{"formula": "W(001)/orthorhombic Hf0.5Zr0.5O2/W(001) stack with 6.0 extra O atoms per nm²", "case": "W atom (bonded to 3 O at 1.98 to 2.39 Å and 7 W at 2.75 to 3.31 Å; in the electrode's outer plane that the polarization points away from) in a stack", "xc": "PBEsol ΔSCF on r²SCAN geometries", "remark": "atoms' shifts narrowly missed their lab check; one small model of the interface; the stack has a lower, rebuilt form", "core-level W 4f7/2 binding energy (from the Fermi level, calibrated to one measured line) [eV]": 31.92, "core-level W 4f binding-energy shift (relative to the mean line inside the electrode) [eV]": 0.87, "initial-state part of the W 4f shift (relative to the mean line inside the electrode) [eV]": 1.04, "final-state (screening) part of the W 4f shift (relative to the mean line inside the electrode) [eV]": -0.17}
{"formula": "bare W(110)", "case": "surface W atom (bonded to 10 W, and to Si and Cl of the adsorbate; 0.1 Å above the adsorbate-free surface's top heavy atom; one of 2 alike) beside reacted SiCl4 (split into ClSi (on W) and 3 × Cl (on W)), coverage 0.88 per nm²", "xc": "PBEsol ΔSCF on r²SCAN+rVV10 geometries", "remark": "its lab check passed, but had no case like this; other products may be lower", "core-level W 4f7/2 binding energy (from the Fermi level, calibrated to one measured line) [eV]": 31.23, "core-level W 4f7/2 binding-energy shift (relative to the substrate's own line) [eV]": -0.16}
{"formula": "bare NiAl(110)", "case": "W atom (bonded to 6 C) of intact adsorbed W(CO)6, coverage 1.08 per nm²", "xc": "PBEsol ΔSCF on r²SCAN+rVV10 geometries", "remark": "its lab check passed, but had no case like this; its calibration, in a metal, may not carry over; at best metastable, as a reacted form is lower; less sure for a transition metal in a compound", "core-level W 4f7/2 binding energy (from the Fermi level, calibrated to one measured line) [eV]": 31.88}
{"formula": "bare WC(0001), ending in W", "xc": "PBEsol ΔSCF on r²SCAN+rVV10 geometries", "remark": "its lab check passed, but had no case like this; its calibration, in a metal, may not carry over", "core-level W 4f7/2 binding energy (interior line, in the bulk, from the Fermi level, calibrated to one measured line) [eV]": 31.34}